ordered Mg0.25Cd0.75S (space group #215) was studied in derived from HSE06, and from the study of doping limits (r2SCAN+rVV10, against HSE06's band edges), where its width of the Fermi-level window between the doping limits equals 3.06 eV. scheelite-type SmVO4 was studied in HSE06 with spin-orbit coupling where it matters, over all directions (remark: without spin-orbit coupling), where its average electron effective mass equals 2.46 m_e. The point defect H_i in kawazulite (Bi2Te2Se) was studied in the study of a defect in DD-RSH-CAM (with r2SCAN+rVV10's lattice and size correction), where its DD-RSH-CAM formation energy of H_i⁺ at the VBM referenced to H2 gas equals 1.13 eV. Sr8Ga16S31 (space group #1) was studied in r²SCAN, where its formation enthalpy equals -1.35 eV atom⁻¹. Within r²SCAN, YHf2B6(20-21) surface (space group #191) is found to have a work function Φ of 3.43 eV. Ni2TiO4 (space group #91) was studied in r²SCAN, where its formation enthalpy equals -2.03 eV atom⁻¹. Within r²SCAN, ordered In0.875Ga0.125AsF6 (space group #148) is found to have a calculated density of 4.12 g/cm^3, an energy relative to competing phases of 301 meV per atom and a cohesive energy Ec of 3.53 eV atom⁻¹. Within r²SCAN, the (101) surface of Pd2PtBi (space group Pmma) is found to have an E_surf of 1.02 J/m^2. Ca4ZnO5 (space group #166) was studied in r²SCAN, where its calculated density equals 3.96 g/cm^3, its energy relative to competing phases equals 52 meV per atom and its cohesive energy Ec equals 5.24 eV atom⁻¹. ordered ZnSe0.2S0.8 (space group #119) was studied in r²SCAN, where its calculated density equals 4.40 g/cm^3, its energy relative to competing phases equals 6 meV per atom and its cohesive energy Ec equals 3.12 eV atom⁻¹. Ba24PoTe15O72 (space group P3m1) was studied in r²SCAN, where its calculated energy band gap equals 2.24 eV. SrPd6As4 (space group P-6m2) was studied in RPBE (remark: +1.09 eV and +0.61 eV on other faces), where its relative adsorption energy Ead(H) − Ead(CO) at the RPBE level equals 1.04 eV. Within r²SCAN, the (0001) surface of CaRu6P4 (space group P-6m2) (remark: on the CaRu3P side of (0001), next to Ca and Ru) is found to have an EFS(N2 dissociation, adjacent fragments, r²SCAN) of -1.66 eV. A neutral O vacancy in DyNbO4 (space group I41/a) was studied in r²SCAN (remark: 4f moments left out), where its vacancy-induced change in total magnetic moment equals 0.00 μ_B. The (30-1) surface of BiSc6Se3 (space group P21/m) was studied in r²SCAN, where its E_surf equals 0.89 J/m^2. Ta5NbC6 (space group #12) was studied in PBEsol, where its modulus of elasticity in shear equals 230 GPa and its Young's modulus (Y) equals 563 GPa. Mg4Rh5In (space group #123) was studied in r²SCAN, where its average volume per atom equals 15.1 Å³/atom. The point defect As_i in CdO (space group #225) was studied in a hydrogen-like model (on r2SCAN's band mass) (remark: a hydrogen-like estimate), where its deepest defect level from the nearest band edge (HSE06) equals 0.17 eV. Within a fit to the RPA's screening (on r2SCAN's bands), AgHg2GaTe4 (space group #121) is found to have an inverse screening length of 1.12 Å⁻¹. Na2InAlTe4 (space group I-4) was studied in HSE06+D3, where its magnetization M equals 0.00 Bohr magnetons per atom. D022 HfAl3 was studied in r2SCAN+rVV10, where its magnetization M equals 0.00 Bohr magnetons per atom. A neutral O vacancy in rock-salt BaO (space group Fm-3m) was studied in r2SCAN+rVV10, where its vacancy-induced change in total magnetic moment equals 1.03 μ_B. Within HSE06, Ca3SnV4(PO4)8 (space group #8) (remark: the magnetic order is undecided) is found to have a magnetization M of 0.00 Bohr magnetons per atom. A neutral Ni vacancy in Nd4NiGa18 (space group I4/mmm) (Ni-rich) was studied in r²SCAN, where its E_form equals 1.74 eV.